First-principles data

SnZrSe4, 2D sheet, uniaxial ΔL/L_0 = +1% along the in-plane direction orthogonal to a shortest lattice vector | PBE | density of states within about 0.2 eV of the Fermi level: 0.194 states/eV per atom
SbVP2I2 (space group P-6m2) | revPBE (remark: doubtful: it includes the strain energy of another functional's geometry) | formation energy: 0.0 eV/atom
niningerite (magnesium monosulfide) | PBEsol | lattice constant a: 5.178 Å | density: 2.696 g/cm³ | mean distance to the nearest neighbour: 2.589 Å | shortest distance from Mg to another atom: 2.589 Å; vs lab value: a = 5.19 Å (NaCl, 298 K), density = 2.68 g/cm³ (pycnometry)
TaMo2 (space group Fmmm), +1.5% biaxial strain in the (001) plane, other dimensions held | MACE-MPA-0 (machine-learned potential) | energy relative to the unstrained cell: 14.18 meV/atom | mean in-plane stress, positive in tension: 8.639 GPa
Mg2TiSiO6 (space group R3), -3.6% uniaxial strain along [0001] | rigid-ion Morse (force field) | energy relative to the unstrained cell: 11.30 meV/atom | uniaxial stress, positive in tension: -10.19 GPa
Sc2GaN3 (space group P3m1) | PET-MAD-S 1.6 (machine-learned potential) | shear modulus (Hill average): 41.47 GPa | Young's modulus (Hill average): 112.2 GPa | elastic constant C11: 235.9 GPa | elastic constant C12: 124.0 GPa | elastic constant C13: 126.6 GPa | elastic constant C33: 111.0 GPa
SnCdMgGeO6 (space group R3), ε = +2% along [1-100], all other strain components zero | PET-MAD-S 1.6 (machine-learned potential) | energy relative to the unstrained cell: 4.493 meV/atom | uniaxial stress, positive in tension: 6.476 GPa
Ru4NbTaTi2 (space group P4/mmm), (001)-plane biaxial strain: +0.8% | PBE | volume: 15 Å³/atom